Simulation summary

Calculations on one Fe atom on substrate-free monolayer 1H-MoSe2 with a Mo-centred vacancy including three of its first-shell Se atoms (cut from the top face) (at the highest point of the minimum-energy path through the sheet) with r²SCAN+rVV10 yield an out-of-plane position relative to the sheet centre plane of 0.05 Å, a net Bader charge of Fe of 0.58 e, a m_Hirshfeld(Fe) of 2.87 μ_B, a net spin moment of 2 μ_B, a closest Fe–Se distance of 2.35 Å and a closest Fe–Mo distance of 2.68 Å.
With r²SCAN+rVV10, we obtain for an Pd adatom on a free-standing 1H-MoS2 monolayer with a single top-side S vacancy, biaxially stretched by 6% (adsorbed from below) (remark: this method missed its lab check) an out-of-plane position relative to the sheet centre plane of -2.18 Å.
With rev-vdW-DF2, we obtain for one Zr atom on suspended single-layer 1H-TaS2 with one O substituting for S on the upper side (adsorbed from below) (remark: the same calculation in r2SCAN+rVV10 missed its lab check) an out-of-plane position relative to the sheet centre plane of -2.48 Å.
Calculations on one Y atom on suspended single-layer 1H-MoTe2 with one O substituting for Te on the upper side (adsorption from the upper side, relaxed) with r²SCAN+rVV10 (remark: this method missed its lab check) yield an out-of-plane position relative to the sheet centre plane of 2.76 Å.
Calculations on one V atom on free-standing monolayer 1H-MoTe2 with one Te vacancy in the upper face (at its deepest site) with r²SCAN+rVV10 yield an out-of-plane position relative to the sheet centre plane of 1.29 Å, a net Bader charge of V of 0.76 e, a m_Hirshfeld(V) of 1.82 μ_B, a net spin moment of 1 μ_B, a closest V–Mo distance of 2.54 Å and a closest V–Te distance of 3.05 Å.
Calculations on Ca single atom + V_Se(top) in free-standing 1H-WSe2 monolayer (at the highest point of the minimum-energy path through the sheet) with r²SCAN+rVV10 yield an out-of-plane position relative to the sheet centre plane of -0.92 Å, a net Bader charge of Ca of 1.26 e, a closest Ca–Se distance of 2.52 Å, a closest Ca–W distance of 2.70 Å and a ΔE_def(sheet) of 6.05 eV.
Calculations on individual V atom on a free-standing 1H-WSe2 membrane with a defect cut from its upper face by removing one W and three Se atoms bonded to it (adsorbed from below) with r²SCAN+rVV10 (remark: this method missed its lab check) yield an out-of-plane position relative to the sheet centre plane of -0.15 Å.
With r²SCAN+rVV10, we obtain for one Nb atom on substrate-free monolayer 1H-WSe2 with a W-centred vacancy including three of its first-shell Se atoms (cut from the top face) (adsorbed from below) (remark: this method missed its lab check) an out-of-plane position relative to the sheet centre plane of -0.16 Å.
Calculations on Sn single atom + V_Te(top) in free-standing 1H-MoTe2 monolayer (adsorbed from below) with r²SCAN+rVV10 (remark: this method missed its lab check) yield an out-of-plane position relative to the sheet centre plane of -3.50 Å.
Calculations on one Sr atom on a free-standing GaS monolayer missing one S atom from its upper face (adsorbed from below) with r²SCAN+rVV10 (remark: this method missed its lab check) yield an out-of-plane position relative to the sheet centre plane of -4.15 Å.